First-principles data

With DFT-r2SCAN, we obtain for LS2 (Li2Si2O5) in C2 a density of 2.36 g cm⁻³, an E_compound − E_competing phases of 95 meV/atom and a cohesive energy E_c of 5.70 eV/atom. Measurements on Li2Si2O5 (phase not stated) find a density of 2.45 g/cm³ (single crystal).

Calculations on UPa2Si in I4/mcm with DFT-r2SCAN yield a density of 14.42 g cm⁻³, an E_compound − E_competing phases of 13 meV/atom, a cohesive energy E_c of 6.02 eV/atom and a Fermi-level density of states of 1.09 per eV per atom.

Calculations on UCuCa2O6 in P2/m with r2SCAN+U yield a density of 6.43 g cm⁻³ and an E_compound − E_competing phases of 68 meV/atom.

With DFT-r2SCAN, we obtain for CuVO3 in Cmcm a density of 3.95 g cm⁻³ and a cohesive energy E_c of 5.23 eV/atom.

Calculations on PdCdF4 in P21/c with DFT-r2SCAN yield a density of 6.16 g cm⁻³, an E_compound − E_competing phases of 20 meV/atom and a cohesive energy E_c of 3.38 eV/atom.

With r2SCAN+U, we obtain for CrPdKF6 in Imma a density of 3.73 g cm⁻³ and an E_compound − E_competing phases of 30 meV/atom.

Calculations on ULiN2 in I41/amd with DFT-PBE yield a density of 8.56 g cm⁻³, a cohesive energy E_c of 5.80 eV/atom and a Fermi-level density of states of 0.63 per eV per atom.

With DFT-r2SCAN, we obtain for SnZnNiMg in F-43m a density of 6.89 g cm⁻³, a cohesive energy E_c of 2.76 eV/atom and a Fermi-level density of states of 0.318 per eV per atom.

With DFT-r2SCAN, we obtain for Pd2Ta in Immm a density of 14.03 g cm⁻³, an E_compound − E_competing phases of -11 meV/atom, a cohesive energy E_c of 5.84 eV/atom and a Fermi-level density of states of 0.57 per eV per atom.

With r2SCAN+U+rVV10, we obtain for WCrSr2O6 double perovskite in I4/m a density of 6.69 g cm⁻³ and an E_compound − E_competing phases of 72 meV/atom.

With r2SCAN+rVV10, we obtain for ScKSe2 in P-3m1 a density of 3.87 g cm⁻³ and a cohesive energy E_c of 4.50 eV/atom.

With DFT-r2SCAN, we obtain for ZrAlSe3 in P21/c a density of 4.42 g cm⁻³, a cohesive energy E_c of 4.63 eV/atom and a Fermi-level density of states of 0.332 per eV per atom.